Simulation summary

| compound | system | theory | remark | gas-phase electronic part of the Gibbs energy barrier at 25 °C [kJ/mol] | continuum solvation part of the Gibbs energy barrier at 25 °C [kJ/mol] | zero-point part of the Gibbs energy barrier at 25 °C [kJ/mol] | thermal enthalpy part of the Gibbs energy barrier at 25 °C [kJ/mol] | entropic (-TΔS) part of the Gibbs energy barrier at 25 °C [kJ/mol] |
|---|---|---|---|---|---|---|---|---|
| Ta–O bond cleavage in TaO(OH)2-OTaO(OH)2 (a cluster model of Ta2O5) by HF in aqueous solution | no added explicit waters, c(etchant) = 1 mol dm⁻³, path starting with coordination of the new group to the metal | ωB97M-V/SMD//B3LYP-D4 | this method missed its lab check; the metal has fewer neighbors than in many solids, so may react far more easily than its film; the metal may hold too few waters; ωB97M-V's barriers on metals are below measured ones; forms with a further bridge, which can be much lower, were left out | 71.0 | -3.3 | 2.4 | -3.2 | 4.4 |
| Si–N bond-breaking reaction between NH2O⁻ and a cluster mimicking silicon nitride (SiF3-N(SiH3)2) under aqueous conditions | 3 additional explicit H₂O, etchant at 1 mol L⁻¹, associative reaction path | ωB97M-V/SMD//B3LYP-D4 | this method missed its lab check; ωB97M-V's Si-N barriers are far below those from measured etch rates | 130.2 | -84.0 | -2.2 | 0.5 | -1.7 |
| reaction in which H2O2 oxidises the Ge–Ge bond of the germanium model fragment Ge(OH)2F-GeH3 in an aqueous medium | 1 M etchant, +3 explicit H2O, multi-step oxidation | ωB97M-V/SMD//B3LYP-D4 | this method missed its lab check; ωB97M-V's barriers for Ge and SiGe are far above those from measured etch rates | -47.4 | 98.6 | 5.8 | -4.0 | 62.7 |
| Si–O bond cleavage in Si(OH)2F-OSi(OH)3 (a cluster model of SiO2) by HF in aqueous solution | 6 additional explicit H₂O, etchant at 1 mol L⁻¹, associative reaction path | ωB97M-V/SMD//B3LYP-D4 | this method missed its lab check | -37.4 | -12.0 | 17.4 | -6.6 | 69.5 |
| the aqueous cleavage of the Si-Si bond of SiH(OSiH3)(SiH3)-SiH3 (a cluster model of silicon's native oxide) by HF2⁻ | 3 further explicit waters, etchant at 1 mol/L, associative path | ωB97M-V/SMD//B3LYP-D4 | this method missed its lab check | -29.7 | 43.8 | -1.2 | -0.9 | 56.0 |
| aqueous reaction of water with the SiO2 model cluster Si(OH)2F-OSi(OH)3 that breaks the Si–O bond | 1 M etchant, no further explicit water, associative path | ωB97M-V/SMD//B3LYP-D4 | this method missed its lab check | 104.8 | -16.4 | 11.1 | -5.5 | 33.3 |
| aqueous reaction Si(NHSiH3)(NH2)2-NHSiH3 + H3PO4 + H3O⁺ (Si–N cleavage, silicon nitride cluster model) | associative mechanism, 3 additional explicit waters, preformed etchant complex at 1 mol/L | ωB97M-V/SMD//B3LYP-D4 | this method missed its lab check; probably overstates the barrier, as another protonated group would leave first; ωB97M-V's Si-N barriers are far below those from measured etch rates | 100.5 | -65.8 | -2.4 | -5.1 | 10.5 |
| hydrolysis of the Si–N bond in the silicon nitride cluster model Si(OH)3-NHSiH3 by water in aqueous solution | neat H₂O, associative path, 6 added explicit H₂O | ωB97M-V/SMD//B3LYP-D4 | this method missed its lab check; ωB97M-V's Si-N barriers are far below those from measured etch rates | -12.2 | 18.9 | 11.5 | -4.3 | 57.2 |